Simulation summary

Ta4Ti2NbVB8 (space group C2/m, #12) by GGA-PBE (remark: doubtful: it includes the strain energy of another functional's geometry) -> energy of mixing from Ta2TiVB4 and Ta2TiNbB4 in the P2/m structure 4.968 meV/atom